First-principles data

1. TiCr2O6 (P-31m): MACE-MPA-0 (machine-learned potential) mean atomic volume 10 Å³ per atom
2. Sb4O2S2TeSe (Cm): r²SCAN+D3(BJ) m_e* 0.27 mₑ
3. NbCoGe (F-43m), W replacing Nb, sublattice concentration 1/8: WC (remark: doubtful) net spin magnetization integrated over the cell 0.000 Bohr magnetons, maximum site-projected spin moment 0.000 Bohr magnetons
4. stibnite Sb2S3 (Pnma), Cu substituting for Sb (5-fold site), 1 in 16: r²SCAN+rVV10 net spin magnetization integrated over the cell 1.985 Bohr magnetons, maximum site-projected spin moment 0.530 Bohr magnetons
5. Ca4AlSn3 (C2/c), Zr replacing Ca, sublattice concentration 1/16: LDA electronic density of states near the Fermi level (within about 0.4 eV) 0.365 states/eV per atom
6. BaMnAs2O8 (C2/m): PBEsol (remark: not the ground state; doubtful) m_e* 1.44 mₑ
7. CaMg5As4 (P-3m1), (11-20)-oriented surface, 8.6 Å thick layer: PBEsol electron affinity χ 3.5 eV
8. AuRhO2 (P6_3/mmc), (10-10)-oriented surface, 8.0 Å thick layer: PBEsol surface energy 1.2 J m⁻²